| Crystal | Symmetry | Method | Result |
|---|---|---|---|
| In6SnBi | P4/mmm, tetragonal | r2SCAN | ⟨V_Bader⟩(In) 26.4 Å³; ⟨V_Bader⟩(Sn) 29.7 Å³; ⟨V_Bader⟩(Bi) 32.1 Å³ |
| Cs2MgVCl6 | P-3m1, trigonal | r2SCAN+U+rVV10 | average net Bader charge per Cs atom 0.88 e; average net Bader charge per Mg atom 1.73 e; average net Bader charge per V atom 1.41 e; average net Bader charge per Cl atom -0.82 e |
| Ba3AuO | C2/m, monoclinic | r2SCAN+rVV10 | resistivity–mean free path product along the worst axis 59.9 ×10⁻¹⁶ Ω m² |
| YAuIn3 | I4mm, tetragonal | r2SCAN | shortest Au–In distance 2.61 Å; shortest Y–Au distance 3.30 Å |
| Pr3(BO3)2Cl3 | P63/m | r2SCAN | electron band mass 5.10 m₀ |
| CaMn2O(PO4)2 | Pnma, orthorhombic | HSE06 | largest sphere-integrated Mn moment magnitude 3.46 μ_B |
| LaPt3Sn | I4mm | r2SCAN | average volume per atom 21.0 A^3/atom |
| Co2NiZnN | P4/mmm, tetragonal | r2SCAN | electric field gradient Vzz at N 0.99 ×10²¹ V/m²; quadrupole asymmetry parameter for nitrogen 0.00; absolute value of the nuclear quadrupole coupling constant of nitrogen 0.487 MHz; highest pure quadrupole resonance frequency of nitrogen 0.365 MHz |
| RbLiPb2Cl6 | R3, rhombohedral | HSE06 | calculated VBM–CBM gap 4.18 eV |
| Ca2Pt3Al5 | Cmc2_1, orthorhombic | r2SCAN | resistivity–mean free path product along the worst axis 40.8 ×10⁻¹⁶ Ω m² |
| Rb3NpPu2Se6 | C2/m, monoclinic | r2SCAN+rVV10 | shortest Pu–Se distance 2.94 Å; shortest Np–Se distance 2.95 Å; shortest Rb–Se distance 3.42 Å |
| CsFeAlF6 | Pnma | r2SCAN+U | average net Bader charge per Cs atom 0.94 e; average net Bader charge per Fe atom 1.61 e; average net Bader charge per Al atom 2.64 e; average net Bader charge per F atom -0.87 e |
| Eu4Ir | I4_1/amd, tetragonal | r2SCAN | shortest Eu–Ir distance 2.85 Å |
| La2MgTcO6 | C2/m | HSE06 | calculated minimum vertical gap between the valence and conduction bands 3.36 eV |
| NaMgAl(SO4)3 | R3c, rhombohedral | r2SCAN | electron band mass 0.54 m₀ |
| PrCr2Al20 | Fd-3m, cubic | r2SCAN | ε1 at 633 nm -17; imaginary dielectric function ε2(633 nm) 30 |